Computed values

* tetragonal Ba₂YCu₃O₆: r²SCAN+U lowest optical vibration at Γ 51 cm⁻¹
* Gd2 Na1 Se3 (No. 12): r2SCAN meta-GGA shear modulus 35 GPa, Young's modulus 87 GPa
* O12 Sc6 Te1 (No. 148): r2SCAN meta-GGA electronic permittivity 4.34, lowest optical vibration at Γ 154 cm⁻¹, highest vibration at Γ, with the longitudinal shift 767 cm⁻¹, mean frequency of the polar vibrations 251 cm⁻¹
* P1 Sr1 (No. 189): HSE06+D3 calculated band gap 1.20 eV